{"compound": "RbAgS3", "space_group": "C2/c, No. 15", "method": "HSE06", "theoretical energy gap [eV]": 2.43}
{"compound": "WCoPt", "space_group": "Imm2, No. 44", "system": "neutral W_Co defect, 27-atom cell, from the pure elements", "method": "vdW-DF2", "remark": "doubtful: it includes the strain energy of another functional's geometry", "E_form [eV]": 2.38}
{"compound": "HfZrTi2N4", "space_group": "R-3m", "system": "(11-20) surface, 6.2 Å film", "method": "r2SCAN", "theoretical energy gap [eV]": 0.00}
{"compound": "Ta3NbV(100) surface", "space_group": "C2/m, No. 12", "system": "19.8 Å film", "method": "HSE06", "theoretical energy gap [eV]": 0.00}